r2SCAN meta-GGA run on VPdGa2 in P4/mmm finished: abs. cross section per particle volume (small sphere in water, 400–700 nm) = 12 μm²/μm³, abs. cross section per particle volume (small sphere in water, 700–1350 nm) = 3.7 μm²/μm³